DFT results

r2SCAN meta-GGA gives Ga2PtSrSi in #44 a reflectance at 450 nm of 55 %, a reflectance at 550 nm of 54 %, a reflectance at 633 nm of 48 % and a reflectance at 650 nm of 49 %. r2SCAN+rVV10 gives SbF3 in Pnma a ratio of bulk modulus to shear modulus of 1.69, a vl of 2.86 km/s, a transverse wave speed cT of 1.64 km/s, an average sound velocity of 1.83 km/s, a TD of 219 K and a minimum phonon thermal conductivity of 0.56 W/(m·K). HSE06 hybrid DFT gives La6SnO12 in P-1 a calculated energy gap of 0.22 eV. r2SCAN meta-GGA gives VTeS in #12 a mean atomic spin moment of vanadium including its induced spin density of 1.37 μB. r2SCAN meta-GGA gives Pt9Cr2Ti in #123 a closest Cr–Pt contact distance of 2.72 angstrom, a NN Pt–Pt separation of 2.74 angstrom and a closest Ti–Pt contact distance of 2.74 angstrom. r2SCAN meta-GGA predicts that SnY4N3 in #194 has a heat of formation of -1.65 eV per atom. r2SCAN meta-GGA gives SiO2 in P2/c a DOS effective mass md* of the conduction band of 0.64 m₀, an effective density of states at the conduction band edge at 300 K of 1.3e+19 per cm³, an energy separation to the next conduction band of 0.35 eV, a mh* of 9.8 m₀, a density of states effective mass of holes of 6.2 m₀ and a NV (300 K) of 3.9e+20 per cm³. r2SCAN meta-GGA predicts that ScGaB2O6 in #148 has a second-order elastic constant C11 of 401 GPa, a second-order elastic constant C12 of 147 GPa, a second-order elastic constant C13 of 114 GPa, a second-order elastic constant C33 of 252 GPa, a second-order elastic constant C44 of 88.6 GPa and a second-order elastic constant C14 of 24.2 GPa. r2SCAN meta-GGA predicts that Sc4ZrIn5 in P4/mmm has an In 5p PDOS per atom integrated over occupied states of 2.4 and an occupied In 5p band center relative to the Fermi level of -2.59 eV. r2SCAN meta-GGA gives Ni7Tb3B2 in #194 an imaginary part of the dielectric constant due to interband transitions at 0.5 eV of 59, an imaginary part of the dielectric constant due to interband transitions at 0.75 eV of 56, an imaginary part of the dielectric constant due to interband transitions at 1 eV of 48, an imaginary part of the dielectric constant due to interband transitions at 1.25 eV of 39, an imaginary part of the dielectric constant due to interband transitions at 1.5 eV of 32 and an imaginary part of the dielectric constant due to interband transitions at 2 eV of 21. r2SCAN meta-GGA gives TiPt9Al2 in P4/mmm a G of 101 GPa, an E-modulus of 267 GPa, a Poisson coefficient of 0.32, a volumetric mass density of 17.3 g/cm^3, a modulus of hydrostatic compression of 251 GPa and a universal elastic anisotropy index of 0.20. r2SCAN+U gives MgV3O13P3 in #4 a formation energy relative to the convex hull of 61 meV/atom and a volumetric mass density of 3.31 g/cm^3.